Calculated properties

- a-InGaZnO4 obtained at a quenching rate of 3 K ps⁻¹, O atom (bonded to 2 In and 2 Ga; to 2 In and 1 Ga without the defect; 3.41 Å from the defect) at an O vacancy with one H 4.4 Å away (charge +1; as H on metal; the missing O was bonded to 2 Ga and 1 Zn; the metals nearest to the vacant site are Ga at 1.8 Å, Ga at 2.0 Å, Zn at 2.7 Å, Zn at 2.9 Å and Zn at 3.2 Å): DFT (r2SCAN) (remark: such values missed their lab check; a learned potential made the glass) quadrupole coupling C_Q of ¹⁷O -2.32 MHz, field-gradient asymmetry η 0.79
- beta-gallium(III) oxide [C2/m], Mg_Ga–V_Ga pair, on the Ga site with 4 O neighbours at a mean 1.84 Å and the Ga site with 6 O neighbours at a mean 2.00 Å, net spin 1 μB at charge +1 and 2 μB at charge 0, in a metastable form at charge +1 and 0: hybrid DFT (HSE06) (remark: the same atoms are lower as another defect; may be a broken-symmetry spin state; one charge is never the lowest (negative U); the pair isn't bound at some charges; the host also self-traps holes; such energies were too low in their lab check) vertical photoionization energy (hole release from charge +1) 2.24 eV
- Si4O5N2 layer on the (001) surface of silicon, O atom (bonded to 2 Si at 1.62 to 1.64 Å with an angle of 167°; 5.4 Å from the defect's centre; 0.5 Å into the amorphous Si4O5N2 from the interface) at an N vacancy (charge 0; spin moment 1 μB; 1.6 Å into the amorphous Si4O5N2 from the interface) in a stack: HSE06 ΔSCF (remark: atoms' shifts narrowly missed their lab check; one small model of the interface; the mean of any spin-split line; the carrier is trapped on other atoms nearby) core-level O 1s binding-energy shift (relative to the same atom without the defect) -0.04 eV
- N2H4* → NH2NH* + H* step on the (0001) facet of Ru precovered with 1.3 DMPD per nm², 1.59 nm² cell, dmpd: 2,4-dimethylpentadienyl: harmonic transition-state theory on RPBE//rev-vdW-DF2 (remark: any barrier to entering the layer is left out) log10 of the reaction probability per collision from the gas (300 °C, if the layer doesn't block it) -6.1
- the reactant complex of the gas-phase ligand exchange Ru(MeCp)2 + Al(CH3)3 → Ru(MeCp)(CH3) + Al(MeCp)(CH3)2, singlet: ωB97X-D3(BJ) entropy at 298 K and 1 bar relative to the separated reactants -180.7 J/(mol K), total Hirshfeld charge on the first reactant's atoms 0.27 e
- uncoated TiN(100) substrate, ordered monolayer of the alcohol C12H26O (R-OH → RO* + ½ H2, R = dodecyl), 4.48 molecules per nm², 2 per cell: r²SCAN+rVV10 on rev-vdW-DF2 geometries (remark: not checked against measurements) reaction energy per molecule (from the uncoated surface and the gas, negative if favourable) -2.42 eV, work function of the uncoated surface 2.78 eV
- GB diffusion of Ta in bcc Mo (along the Σ5(210)[001] STGB): DFT (r2SCAN) (remark: this method missed its lab check; may depend on the cell's width) migration barrier of the pair of substitutional Ta and a vacancy on Mo sites (along [001]) 2.13 eV, migration barrier of the pair of substitutional Ta and a vacancy on Mo sites (along [1-20]) 3.22 eV, migration barrier of the Ta interstitial or interstitialcy (along [1-20]) 2.59 eV
- zinc-blende gallium(III) phosphide, point defect Ti_Ga, charge -1, spin 1, about Td symmetry, nucleus: P with 3 Ga at 2.33 Å and 1 Ti at 2.45 Å, 2.45 Å from the atom with the most spin, mean of 4 alike: r²SCAN on HSE06 geometries net spin on the atom (in its Voronoi cell) 0.027 electrons
- HF2⁻-mediated Si–N bond breaking in the SiF3-N(SiH3)2 cluster model of silicon nitride in water, 6 further explicit waters, etchant at 1 mol/L, associative path: PBE0-D3(BJ)/SMD//B3LYP-D4 (remark: this method missed its lab check) Gibbs energy of the fourth transition state relative to the separated reactants (Si-N breaks, 25 °C) -33.7 kJ/mol, Gibbs energy of the product complex relative to the separated reactants (25 °C) -44.4 kJ/mol
- A-lanthana, Hf_La–N_O pair, charge 0, on the O site with 4 La at 2.37 to 2.45 Å, atom: Hf with 1 N at 1.96 Å and 3 O at 2.02 Å, part of the defect: r²SCAN ΔSCF (remark: such values missed their lab check, which had only other elements; the frozen core may make Hf's shifts 10 to 20% too large) core-level Hf 4f binding-energy shift (relative to Hf on La's site at charge +1) -0.70 eV, initial-state part of the Hf 4f shift (relative to Hf on La's site at charge +1) -0.57 eV, final-state (screening) part of the Hf 4f shift (relative to Hf on La's site at charge +1) -0.13 eV
- CF4 adsorbed on bare β-Si3N4(0001), coverage 0.67 per nm², intact: rev-vdW-DF2//r²SCAN+rVV10 (remark: not checked against measurements; the surface is metastable, as it has a lower form; at best metastable, as a reacted form is lower in r2SCAN+rVV10) adsorption energy (negative if bound) -0.23 eV
- amorphous In-Ga-Zn-O (In:Ga:Zn = 10:1:1), nearest metal to an H on metal at an O vacancy holding one H (charge +1): LAK ΔSCF on r²SCAN geometries (remark: not checked against measurements; a learned potential made the glass; without the cell's charged background, about 0.2 eV higher per unit of positive charge; some sites aren't minima in HSE06) core-level Ga 2p binding-energy shift (relative to its element's mean in the defect-free film, mean over 6 sites where that is Ga) 0.19 eV, core-level Ga 2p binding-energy shift (relative to its element's mean in the defect-free film, lowest of 6 sites where that is Ga) -0.06 eV, core-level Ga 2p binding-energy shift (relative to its element's mean in the defect-free film, highest of 6 sites where that is Ga) 0.71 eV
- Ir atom dissolved interstitially in amorphous ZrSiO4, Fermi level at mid-gap: DD-PBE0 on r²SCAN geometries (remark: not checked against measurements; a learned potential made the glass) most stable charge state 1 e
- Sr-Hf co-doped h-BN-like GaN (8.33% Sr, 8.33% Hf of cation sites), constrained to be planar, stress-free, one quasi-random Ga40Sr4Hf4N48 cell: DFT (r2SCAN) (remark: not checked against measurements) energy relative to the wurtzite phase 390.5 meV per formula unit
- GaN(10-10), with one F on each top Ga and one H on each top N, surface F atom (bonded to Mo of the adsorbate; 2.6 Å above the adsorbate-free surface's top heavy atom) beside reacted MoO2Cl2 (turned into Cl2FMoO2 (with F from the slab, on F and Ga)), coverage 1.01 per nm²: r²SCAN+rVV10 (remark: other products may be lower) bond length F-Mo (to the adsorbate) 1.85 Å
- unsupported (0001) slab of corundum-type α-Al2O3 (space group R-3c) containing 7 cation layers, indexed on a 4.8 × 4.8 × 13.0 Å cell, 2×2 cell, bare, doped with 2 Mg for Al and 1 O vacancy per 78 Å² cell, dopants in the second cation layer: r²SCAN+rVV10 (remark: not checked against measurements) mean effective coordination number of Mg 5.35, mean bond length of Mg 1.989 Å, mean Bader charge of Mg 1.65 e, shortest distance from Mg to Mg 4.70 Å, shortest distance from Mg to O vacancy 1.99 Å, mean change in the bond vectors far from the dopants 0.01 Å
- adsorbate-free Cu2O(111), reaction Cu* + HCl(g) + CO(g) → Cu vacancy holding 1 H + CuCl(CO)(g) at a top Cu atom (originally bonded to 1 O), 1.24 nm² cell: r²SCAN+rVV10 (remark: not checked against measurements; its electronic state is in doubt) overall reaction energy per atom removed -0.68 eV
- rhodium metal (Rh) [Fm-3m], Ti-N pair (Ti on Rh's site and interstitial N), 108-site supercell, 3.38 Å apart, sharing 3 host neighbours, N beside 6 Rh: PBEsol on rescaled r²SCAN geometries (remark: not checked against measurements; the interaction reaches far, so further shells and periodic images may matter) binding energy (positive if they attract) 0.109 eV
- amorphous indium gallium oxide with an atomic In:Ga ratio of 1:2, O atom (bonded to 3 Ga at 1.85 to 1.96 Å) (the lower in coupling of 2 such), defect-free, quenched sample 4: DFT (r2SCAN) (remark: such values missed their lab check; a learned potential made the glass) quadrupole coupling C_Q of ¹⁷O 5.34 MHz, field-gradient asymmetry η 0.15
- substitutional Zn on Al sites at the Σ3 (111)[1-10] STGB in CsCl-structured RuAl, 3.24 solute atoms per nm²: r²SCAN + Landauer transport (remark: this method missed its lab check on pure metals' clean boundaries; may not be converged) specific resistance added to the clean boundary's -0.080 fΩ m², specific resistance 1.42 fΩ m², mean electron reflection probability 66.4 %, Landauer conductance per area 0.4665 ×10¹⁵ S/m²
- tetragonal rutile stannic oxide, point defect Os_Sn, in its lowest form at each charge: hybrid DFT (HSE06) (remark: not checked against measurements) relaxation volume (charge +2, Fermi level at the valence band top) -5.1 Å³, relaxation volume (charge +2, Fermi level at the conduction band bottom) 12.5 Å³, slope of the formation energy with tensile biaxial strain in the (001) plane (charge +2, Fermi level at the valence band top) 144 meV/%, slope of the formation energy with tensile strain under uniaxial stress along [100] (charge +2, Fermi level at the valence band top) 30 meV/%
- Ni(iPr-amd)2* → Ni(CH3CH(CH3)NC(CH3)NC(CH3)CH3)(iPr-amd)* + H* on the mixed Al/Ni-terminated NiAl(110) surface bearing 7.3 CH3 per nm², 1.64 nm² cell, iPr-amd: N,N'-diisopropylacetamidinate: RPBE//rev-vdW-DF2 (remark: the reactant is unbound in this method, so this means little) activation barrier from the adsorbed reactant 1.72 eV
- cubic indium(III) phosphide [F-43m], P_In–P_In pair, in its lowest form at each charge: hybrid DFT (HSE06) relaxation volume (charge 0) -24.9 Å³, slope of the formation energy with tensile biaxial strain in the (001) plane (charge 0, minimum over orientations) 14 meV/%, slope of the formation energy with tensile biaxial strain in the (001) plane (charge 0, maximum over orientations) 168 meV/%, slope of the formation energy with tensile strain under uniaxial stress along [110] (charge 0, minimum over orientations) -48 meV/%, slope of the formation energy with tensile strain under uniaxial stress along [110] (charge 0, maximum over orientations) 132 meV/%
- monoclinic hafnia, Ba_Hf–Ta_Hf pair, charge -2, spin 1/2, about C1 symmetry, nucleus: Ta with 7 O at 1.94 to 2.35 Å, part of the defect and with the most spin: r²SCAN on HSE06 geometries (remark: transition-metal guests' couplings missed their lab check; the orbital term is left out, and may be large; the isotropic part lacks core polarization; in a test radical the isotropic part was over 25% off the all-electron value) axial ¹⁸¹Ta hyperfine coupling b (A∥ = a + 2b) -58.2 MHz
- ordered Hf0.5Zr0.5O2 [Pc], Ga_Hf–Ta_Hf pair, polar orthorhombic phase, Hf and Zr in alternate (001) planes, charge 0, atom: Ga with 6 O at 1.94 to 2.26 Å, part of the defect: HSE06 ΔSCF on r²SCAN geometries (remark: such values missed their lab check, which had only other elements) core-level Ga 2p binding-energy shift (relative to Ga on Hf's site at charge -1) 0.07 eV
- the gas-phase insertion Ta(CH3)3Cl2 + SiHCl → Ta(SiHClCH3)(CH3)2Cl2: ωB97M-V//ωB97X-D3(BJ) (remark: this method missed its lab check on transition metals' reaction enthalpies) reaction enthalpy at 298 K -199.2 kJ/mol, Gibbs energy of reaction at 100 °C and 1 bar -136.6 kJ/mol, Gibbs energy of reaction at 200 °C and 1 bar -119.9 kJ/mol, Gibbs energy of reaction at 300 °C and 1 bar -103.4 kJ/mol, Gibbs energy of reaction at 400 °C and 1 bar -87.1 kJ/mol
- NbN [P-6m2], Be migration by the vacancy mechanism, on Nb's site, paired with a vacancy of Nb: DFT (r2SCAN) (remark: not checked against measurements; activation energies built on it missed their lab check) migration barrier (within the (001) plane) 2.76 eV, upper bound on the migration barrier (in all three dimensions) 2.94 eV, top of the highest hop in which the guest moves (above the lowest guest-vacancy pair) 0.83 eV
- HfN [Fm-3m], Ir migration by the vacancy mechanism, on N's site, paired with a vacancy of N: optB86b-vdW on r²SCAN geometries (remark: not checked against measurements) solute-vacancy binding energy (positive if they attract) 0.03 eV
- Si2CN4 [Aea2], interstitial Cr: r²SCAN with HSE06 band edges (remark: a lower state may be missing; less sure for a partly filled d or f shell; the host's gap may be too narrow) transition level above valence band (+1/0) 2.98 eV, transition level below conduction band (+1/0) 2.79 eV, transition level above valence band (0/-1) 3.77 eV, transition level below conduction band (0/-1) 2.00 eV
- 4H-silicon carbide, F_C–Si_C pair, 4H polytype, charge 0, spin 1/2, on the quasi-cubic site of C and the quasi-cubic site of C, about C1 symmetry, nucleus: Si with 4 C at 1.85 to 1.90 Å, 2.97 Å from the atom with the most spin: r²SCAN on HSE06 geometries net spin on the atom (in its Voronoi cell) 0.015 electrons
- amorphous In-Ga-Zn-O (In:Ga:Zn = 1:3:6), In atom (neighbours O at 2.06, 2.10, 2.14, 2.14 and 2.18 Å; nearest metal Zn at 3.01 Å), defect-free, quenched sample 7: HSE06 ΔSCF on r²SCAN geometries (remark: not checked against measurements; a learned potential made the glass) core-level In 3d binding-energy shift (relative to its element's mean in the defect-free film) -0.01 eV
- hydroxylated (-111) face of monoclinic-phase ZrO2 bearing 4.5 bridging OH groups per square nanometer, surface O atom (bonded to 3 Zr, and to Si of the adsorbate; 0.9 Å below the adsorbate-free surface's top heavy atom) beside intact adsorbed SiH2I2, coverage 0.75 per nm²: r²SCAN on r²SCAN+rVV10 geometries (remark: at best metastable, as a reacted form is lower; a bond of the surface opens) Bader charge of O (ground state) -1.49 e, Bader charge of O (with the core hole, counting its charge) -0.91 e